Calculated properties

Crystal  Space group  Theory  Shear modulus (Hill average) [GPa]  Young's modulus (Hill average) [GPa]  Elastic constant C11 [GPa]  Elastic constant C12 [GPa]  Elastic constant C44 [GPa]
PdTl$_{2}$Cl$_{6}$  Fm-3m  optB88-vdW  9.97  26.11  31.81  18.29  12.94